DFT results

Formula & Symmetry & System & Method & Remark & Result \\
\hline
rutile SnO$_2$ & - & substitutional Y on the Sn site, total magnetization (μB): 2 for q = +1, 1 for q = 0 & HSE06 hybrid DFT & the carrier changes its orbital on the way; from an extrapolated curve; such barriers missed their lab check, and real ones can be far lower & classical activation energy for electron capture at charge +1, from the CC diagram 0.28 eV; Marcus activation energy for electron capture by the defect in charge state +1 0.38 eV; classical thermal barrier for hole capture from the 1D configuration-coordinate model, starting charge state 0 0.16 eV; E$_b$ (Marcus), hole capture, q = 0 0.17 eV \\
Si & - & substitutional N dopant neighboring interstitial Ni, total magnetization (μB): 1 for q = 0, 0 for q = -1 & r2SCAN meta-GGA & from an extrapolated curve; such barriers missed their lab check, and real ones can be far lower & classical activation energy for electron capture at charge 0, from the CC diagram 0.28 eV; classical thermal barrier for hole capture from the 1D configuration-coordinate model, starting charge state -1 0.14 eV \\
monoclinic InGaZnO$_4$ & P2/m & substitutional Al on the Ga site neighboring a Ga monovacancy, no cation disorder, net spin moment per supercell 1 μB in charge state 0 and 0 μB in charge state -1 & HSE06 hybrid DFT & one charge is never the lowest (negative U); the carrier changes its orbital on the way; from an extrapolated curve; such barriers missed their lab check, and real ones can be far lower & classical thermal barrier for hole capture from the 1D configuration-coordinate model, starting charge state -1 0.03 eV \\
bixbyite In$_2$O$_3$ & - & substitutional Re on the In site, on In bonded to 6 O at 2.19 Å on average, magnetization 1 μB per cell at charge +3 and 2 μB per cell at charge +2 & HSE06 hybrid DFT & such barriers missed their lab check, and real ones can be far lower & classical activation energy for electron capture at charge +3, from the CC diagram 0.00 eV; Marcus activation energy for electron capture by the defect in charge state +3 0.00 eV \\
AlN & - & Al-on-N antisite defect, total magnetization (μB): 2 for q = 0, 1 for q = -1 & DD-r2SCAN & from an extrapolated curve; such barriers missed their lab check, and real ones can be far lower & classical activation energy for electron capture at charge 0, from the CC diagram 0.66 eV \\
rutile (TiO$_2$) & - & substitutional Ga on the Ti site, total magnetization (μB): 2 for q = +1, 1 for q = 0 & HSE06 hybrid DFT & depends on the cell's size; the host also self-traps holes; from an extrapolated curve; such barriers missed their lab check, and real ones can be far lower & classical thermal barrier for hole capture from the 1D configuration-coordinate model, starting charge state 0 0.19 eV; E$_b$ (Marcus), hole capture, q = 0 0.19 eV \\
wurtzite BeO & P63mc & B on Be's site, net spin 0 μB at charge -3 and 1 μB at charge -4, in a metastable form at charge -4 & HISS & the same atoms are lower as another defect; an unsure charge correction; one vibration describes it poorly; such barriers missed their lab check, and real ones can be far lower & classical activation energy for electron capture at charge -3, from the CC diagram 0.22 eV; Marcus activation energy for electron capture by the defect in charge state -3 0.18 eV \\
hexagonal La$_2$O$_3$ & - & substitutional C on the O site, total magnetic moment 1 μB for q = +1 and 2 μB for q = 0, metastable configuration at q = +1 & r2SCAN meta-GGA & one charge is never the lowest (negative U); a lower electronic state was found; such barriers missed their lab check, and real ones can be far lower & classical activation energy for electron capture at charge +1, from the CC diagram 1.96 eV; Marcus activation energy for electron capture by the defect in charge state +1 1.98 eV \\